DFT results

With PBEsol, we obtain for Si₄N₅ (space group C2/m) a volumetric mass density of 2.92 g/cm^3 and an energy relative to competing phases of 80 meV/atom.
With r2SCAN, we obtain for CaTe (space group F-43m) a net magnetization of 0.0 μB/atom.
Calculations on Mg3Se2S (space group P63/mmc) with r2SCAN yield an incompressibility of 70 GPa.
Calculations on the SrInNb₂O₆ (331) surface (space group Fm-3m) with r2SCAN yield a specific surface energy of 1.0 J m⁻².
Calculations on LiHgGaF₆ (space group P-31c) with r2SCAN+rVV10 yield a shear modulus of 24 GPa and a Young's modulus (Y) of 66 GPa.
With r2SCAN+rVV10, we obtain for the CsNaMoO₄ (210) surface (space group F-43m) (remark: perhaps lowered by a distortion) a specific surface energy of 0.2 J m⁻².
Calculations on arsenic replacing tellurium in HgBeTe₂ (space group I-42d) with a hydrogen-like model (on r2SCAN+rVV10's band mass) (remark: a hydrogen-like estimate) yield an acceptor ionization energy ΔEA from the valence band edge of 0.02 eV and a distance of the deepest charge transition level from the closer band edge of 0.02 eV.
Calculations on antifluorite Rb₂Te (space group Fm-3m) with r2SCAN+rVV10 yield a mean atomic volume of 51 A^3/atom.
Calculations on SmPaO₄ (space group R-3m) with HSE06 (remark: 4f levels left out) yield a calculated bandgap of 5.0 eV.
Calculations on Zn₅P₂Se₂ (space group P-4m2) with r2SCAN+rVV10 yield a calculated Eg (direct) of 0.84 eV.
Calculations on PrRu2B2 (space group Fddd) with r2SCAN yield an E_form of -0.6 eV atom⁻¹.
Calculations on WC-type ZrS (space group P-6m2) with r2SCAN+rVV10 yield an E_form of -1.9 eV atom⁻¹.
Calculations on a copper interstitial in BeSiN₂ (space group P4₁2₁2) with the study of a defect (r2SCAN, against HSE06's band edges) yield an E_f(defect) at EF = (EV + EC)/2 for the most favorable chemical potentials of 4.78 eV and a Cu_i formation energy (EF at midgap, elemental Cu reference) of 4.78 eV.
With r2SCAN+rVV10, we obtain for Ta₂O₅ (space group Cmmm) a volumetric mass density of 6.30 g/cm^3, an energy relative to competing phases of 156 meV/atom and a cohesive energy of 7.39 eV atom⁻¹. In the lab, Ta2O5 (rhombic) shows a density of 8.2 g/cm³ and a cohesive energy of 7.1745 eV per atom (0 K).
Calculations on Y₂Zr₇N₁₀ (space group P-1) with r2SCAN yield an E_form of -1.9 eV atom⁻¹.
Calculations on CaPd4Al (space group Cmmm) with r2SCAN yield an E_form of -0.7 eV atom⁻¹.